{"formula": "Hf2ZrGeO8", "sg": "C2/m, no. 12", "xc": "PBEsol", "mean bond length between the Ge site and its 8 nearest neighbours [Å]": 2.133}